Calculated properties

- RbAgPS3 in P21/c, (010) surface: r2SCAN IP 4.8 eV
- BiAl(BO3)2 in R-3, #148, (10-14)-oriented surface: r2SCAN IP 6.7 eV
- calcium scandium sulfide (CaSc2S4) in Pnma, #62, (100)-oriented surface: r2SCAN+rVV10 IP 5.4 eV
- WOI2Br in P42/mnm, #136, (110)-oriented surface: r2SCAN IP 6.1 eV
- Ag2CuAsS4 in Pc, #7, (010)-oriented surface: r2SCAN+rVV10 IP 5.6 eV
- K2Er2B2SeO10 in P21/c, #14, (010)-oriented surface: r2SCAN (remark: 4f levels left out) IP 5.0 eV
- Sr3Zr2O7 in I4/mmm, (001) surface: r2SCAN IP 4.5 eV
- TlLaTe2 in R-3m, (0001) surface: r2SCAN+rVV10 IP 4.3 eV